Zr2HfS2Se4 (P3m1), (0001) plane strained biaxially by +1.5%; r2SCAN+rVV10; median energy of optical excitations 3.868 eV; strain energy 4.924 meV per atom; average in-plane stress (tensile positive) 2.154 GPa
Mg4ZnS5 (R-3m), on the lattice of Mg4ZnSe5; GGA-PBEsol; median energy of optical excitations 5.417 eV
BiSeBr (P3m1); r2SCAN+D3(BJ); median energy of optical excitations 4.210 eV
orthorhombic CaZrO3, uniaxially strained by -1.6% along [010]; GGA-PBEsol; median energy of optical excitations 7.978 eV; strain energy 2.766 meV per atom; uniaxial normal stress (compression negative) -4.120 GPa
K2Al2Se3S (Pm), constrained to the Rb2Al2Se3S lattice; GGA-PBEsol; median energy of optical excitations 6.188 eV
Sc2O3 (P63mc), at a pressure of 12 GPa; mBEEF; median energy of optical excitations 7.720 eV
CaBi2TiO6 (R3); GGA-PBEsol; median energy of optical excitations 5.578 eV
AuP3O8 (C2/m); GGA-PBEsol; median energy of optical excitations 10.78 eV